DFT results

| Formula | Space group | Method | Remark | Highest-frequency Γ mode without LO–TO splitting [cm⁻¹] |
|---|---|---|---|---|
| Ag₂Se | P-3m1, trigonal | GGA-PBEsol | without LO-TO splitting | 120 |
| TaPt6Al | P4/mmm | GGA-PBEsol | without LO-TO splitting | 242 |